Calculated properties

Calculations on Sr2RhO4 (distrontium rhodate) in I4/mmm, #139 (at a pressure of 6 GPa) with r2SCAN+rVV10 yield an average DOS within approximately ±0.2 eV of the Fermi level of 0.292 states/eV per atom, a spin polarisation in the vicinity of the Fermi level of -85.81 % and a largest atomic spin magnetic moment of 0.713 μ_B.